At the level of a mean-field microkinetic model on rev-vdW-DF2 (worse than guessing on published processes), thermal ALD of Mo on Mo(110) from MoCp2Cl2, then O2, then NH3 (doses: 10 Pa for 2 s then 100 Pa for 10 s then 100 Pa for 10 s, with 5 s purges) (remark: this model missed its lab check; the precursor already loosens a ligand as it lands; the model has no sink for the precursor's carbon, so any that stays limits growth; saturation is unsure, as dense layers rebuild the surface; no growth of Mo, with solid MoO2 favoured; that may be false, as this functional puts deposition too far uphill) shows a net Mo deposition per ALD cycle at 300 °C of 0.00 atoms/nm² and a net Mo deposition per ALD cycle at 400 °C of 0.00 atoms/nm².